DFT results

At the transition-state theory on r2SCAN+rVV10 level, the reaction [C4H9S]* + Ru(EtCp)(dmpd) → dmpd* + [C4H9S]Ru(EtCp) (Ru(EtCp)(dmpd) = (2,4-dimethylpentadienyl)(ethylcyclopentadienyl)ruthenium) at a full inhibitor layer of butanethiol (bound by BuSH → C4H9S* + ½ H2; 6.1 per nm²) on bare Cu(111) slab (1.48 nm² supercell, gas pressure 10 Pa) (remark: not checked against measurements; a surface atom is drawn up, over an unknown barrier; an inhibitor lifts off the surface, over an unknown barrier; from a constrained structure, not a true saddle; its electronic state is in doubt; the final products' energy is unknown; with estimated vibrations) shows a log10(r_net / s⁻¹) per site at 150 °C, competing reactions neglected of -59.4, a log10(r_net / s⁻¹) per site at 250 °C, competing reactions neglected of -48.2 and a log10(r_net / s⁻¹) per site at 350 °C, competing reactions neglected of -40.6.

At the transition-state theory on rev-vdW-DF2//r2SCAN+rVV10 level, the reaction [C4H9S]* + ZrCp(NMe2)3 → NMe2* + [C4H9S]Zr(C5H5)(NMe2)2 (ZrCp(NMe2)3 = (cyclopentadienyl)tris(dimethylamido)zirconium) at a full inhibitor layer of butanethiol (bound by BuSH + OH* → C4H9S* + H2O; 3.3 per nm²) on amorphous HfO2 surface with an OH density of 6.7 nm⁻² (1.19 nm² supercell, gas pressure 10 Pa) (remark: not checked against measurements; from a constrained structure, not a true saddle; one patch of a glass that a learned potential made; with estimated vibrations) shows a log10(r_net / s⁻¹) per site at 150 °C, competing reactions neglected of -15.1, a log10(r_net / s⁻¹) per site at 250 °C, competing reactions neglected of -13.2 and a log10(r_net / s⁻¹) per site at 350 °C, competing reactions neglected of -12.0.

At the transition-state theory on rev-vdW-DF2//r2SCAN+rVV10 level, the reaction Ru(tmm)(CO)3 → Ru(tmm)(CO)2* + CO* (Ru(tmm)(CO)3 = tricarbonyl(trimethylenemethane)ruthenium) at a full inhibitor layer of (dimethylamino)dimethyl(octyl)silane (bound by SiMe2(nOct)(NMe2) → SiC12H28N* + ½ H2; 1.1 per nm²) on TiN(100) (clean surface) (1.78 nm² supercell, gas pressure 10 Pa) (remark: not checked against measurements; from a constrained structure, not a true saddle; other bonds change too; the product can fall back, so it assumes a further step that takes 1 s; the top may be a constrained point on the way into the layer; with estimated vibrations) shows a log10(r_net / s⁻¹) per site at 150 °C, competing reactions neglected of -10.3, a log10(r_net / s⁻¹) per site at 250 °C, competing reactions neglected of -10.4 and a log10(r_net / s⁻¹) per site at 350 °C, competing reactions neglected of -10.9.

According to transition-state theory on r2SCAN+rVV10, the reaction [C5H14NSi]* + Ru(acac)3 → acac* + [C5H14NSi]Ru(acac)2* (Ru(acac)3 = tris(acetylacetonato)ruthenium) at a full inhibitor layer of (dimethylamino)trimethylsilane (bound by SiMe3(NMe2) → SiC5H14N* + ½ H2; 1.9 per nm²) on bare Ru(0001) slab (1.57 nm² supercell, gas pressure 10 Pa) (remark: not checked against measurements; from a constrained structure, not a true saddle; the final products' energy is unknown; with estimated vibrations) has a log10(r_net / s⁻¹) per site at 150 °C, competing reactions neglected of -39.2, a log10(r_net / s⁻¹) per site at 250 °C, competing reactions neglected of -33.1 and a log10(r_net / s⁻¹) per site at 350 °C, competing reactions neglected of -28.9.

At the transition-state theory on optB88-vdW//r2SCAN+rVV10 level, the reaction O-H* + LaCp3 → O-La(C5H5)2* + CpH (LaCp3 = tris(cyclopentadienyl)lanthanum) at a full inhibitor layer of (dimethylamino)trimethylsilane (bound by SiMe3(NMe2) + H* → SiC3H9* + C2H7N; 2.8 per nm²) on amorphous SiO2 surface with an OH density of 4.1 nm⁻² (1.45 nm² supercell, gas pressure 10 Pa) (remark: not checked against measurements; a spectator ligand has slipped on or left its metal; one patch of a glass that a learned potential made; the slab has a lower form; with estimated vibrations) shows a log10(r_net / s⁻¹) per site at 150 °C, competing reactions neglected of -22.5, a log10(r_net / s⁻¹) per site at 250 °C, competing reactions neglected of -18.5 and a log10(r_net / s⁻¹) per site at 350 °C, competing reactions neglected of -15.8.